Computed values

## As dangling bond (backed by one Al, one Ga and one In) with added S near the interface of Al2O3 on As-terminated In0.5Ga0.5As(001), in the In0.5Ga0.5As layer, 0.8 Å from its lower arsenic-terminated (001) boundary with Al2O3 (interface 2)
TASK results
remark: one site in one model; shallow levels aren't counted; a lower structure may be missing; the passivant also bonds to other atoms; a nearby site is lower; a lower state of another sort isn't counted
stable defect charge at EF − EV = 0, with EV that of In0.5Ga0.5As: 0.00 e
stable defect charge state at EF = EC of In0.5Ga0.5As: -1 e